Computed values

compound  symmetry  functional  result
BaMnP2S8  P-3  DFT (r2SCAN)  hole eff. mass (ab plane) 1.1 m0; mh* along c 2.6 m0
monoclinic LiPaBr₄  C2/m  r2SCAN+rVV10  mh* (∥ layers) 2.7 m0; hole DOS mass mdh 11 m0; effective valence band density of states (300 K) 8.8e+20 cm⁻³; energy separation to the next valence band of the same spin 0.00 eV
ScNiIr  Imma  DFT (r2SCAN)  bulk modulus B 198 GPa
Rh(NH3)3Cl3  P21/m  r2SCAN+rVV10  CBM effective mass 2.40 m0
cubic Ir₂P  Fm3̄m  DFT (r2SCAN)  absorption cross section per particle volume (C_abs/V) for a small sphere immersed in water, 400 to 700 nm 18 μm²/μm³; absorption cross section per particle volume (C_abs/V) for a small sphere immersed in water, 700 to 1350 nm 6.3 μm²/μm³
trigonal ordered CaAuSb₀.₅P₀.₅  P3m1  hybrid DFT (HSE06)  calculated bandgap energy 0.00 eV
cubic LiRhAl₂  Fm3̄m  DFT (r2SCAN)  wavelength of the dip in reflectivity 520 nm; reflectance at the dip 31 %
triclinic C₁₀H₁₂CdN₁₀O₁₂  P1̄  r2SCAN+rVV10 shifted to the HSE06 gap  real part of the refractive index at 589 nm with the electric field 33° off the a axis 1.47; refractive index n for 589 nm light polarised at 29° to the c axis 1.90; RI at 589 nm (vibration direction 18° from b) 1.96
trigonal CaMgMnF₆  P3̄1c  hybrid DFT (HSE06)  calculated direct gap Eg^dir 6.07 eV
Cu2HfAl  P63/mmc  DFT (r2SCAN)  electric field gradient Vzz at Cu -0.10 ×10²¹ V/m²; EFG asymmetry parameter η at the Cu site 0.00; Cu NQCC (absolute value) 0.508 MHz; highest zero-field quadrupole resonance frequency of the Cu nuclei 0.254 MHz; electric field gradient Vzz at Hf -8.28 ×10²¹ V/m²; EFG asymmetry parameter η at the Hf site 0.00
C18H48GeSi4  R3  r2SCAN+rVV10  elastic modulus c15 0.8 GPa
monoclinic Cu₂PdF₆  C2/c  r2SCAN+U  Bader volume averaged over Cu sites 11.6 Å^3; Bader volume averaged over Pd sites 16.7 Å^3; Bader volume averaged over F sites 14.2 Å^3
monoclinic C₁₀H₈Cl₄O₆Pb  C2/c  r2SCAN+rVV10  Bader volume averaged over Pb sites 21.1 Å^3; Bader volume averaged over H sites 5.9 Å^3; Bader volume averaged over C sites 8.3 Å^3; Bader volume averaged over O sites 15.6 Å^3; Bader volume averaged over Cl sites 29.6 Å^3
FeCuZn4  Cmmm  DFT (r2SCAN)  Bader volume averaged over Fe sites 12.3 Å^3; Bader volume averaged over Cu sites 12.8 Å^3; Bader volume averaged over Zn sites 13.3 Å^3
monoclinic As₂Se₃  P2₁/m  r2SCAN+rVV10 shifted to the HSE06 gap  calculated absorption onset energy minus bandgap 0.17 eV; direct optical absorption onset E_onset at 10 μm⁻¹ 1.51 eV; α_dir(589 nm) 48 per μm; ideal solar cell efficiency for a 0.5 μm thick absorber with direct absorption only 27.8 %
Tl2Mg2USe6  C2/m  r2SCAN+rVV10  enthalpy of formation -1.05 eV/atom